Simulation summary

MgO₆SiTe (space group P312, #149) by hybrid DFT (HSE06) => volume 10 Å³/atom
MoSb₃Ti (space group P4̄c2, #116) by r2SCAN, with independent particles => film's extinction coefficient k at 193 nm 2.70, film's refractive index n at 193 nm 1.25, thickness for an optical density of 3 at 193 nm 40 nm
MnNi₈Y₃ (space group R3m, #160) by DFT (PBEsol) => mean spin polarisation of a current that phonons alone scatter 15 %, largest spin polarisation along any direction of a current that phonons alone scatter 19 %, size of the mean spin polarisation of a current that phonons alone scatter 15 %, phonon-limited resistivity at 300 K along the best direction 32.60 μΩ cm
Al₃Ga₅Se₁₂ (space group R3m, #160) by r2SCAN+rVV10 => bulk modulus 39 GPa